DFT results

the strontium calcium plutonium nitride Sr₃CaPu₂N₆ (C2/m, monoclinic) was studied in DFT (r2SCAN), where its effective DOS Nv (T = 300 K) equals 1.5e+19 per cm³, its energy separation to the next valence band of the same spin equals 0.33 eV and its energy spacing ΔE between the α- and β-spin valence-band tops equals 0.49 eV.

Within r2SCAN+U, the copper iron oxide CuFeO₃ (R3̄, rhombohedral) is found to have an effective DOS Nv (T = 300 K) of 2.5e+20 per cm³, an energy separation to the next valence band of the same spin of 0.00 eV and an energy spacing ΔE between the α- and β-spin valence-band tops of 0.29 eV.

EuY2TaO7 (Cmcm) was studied in DFT (r2SCAN), where its effective DOS Nv (T = 300 K) equals 5.6e+19 per cm³, its energy separation to the next valence band of the same spin equals 0.18 eV and its energy spacing ΔE between the α- and β-spin valence-band tops equals 0.50 eV.

the barium calcium plutonium chloride BaCa₂PuCl₈ (P2/m, monoclinic) was studied in r2SCAN+rVV10, where its effective DOS Nv (T = 300 K) equals 1.1e+21 per cm³ and its energy separation to the next valence band of the same spin equals 0.00 eV.